Computed values

1. Ba₇Sb₄O [C2/m, No. 12]: HISS+SOC calculated band gap 1.7 eV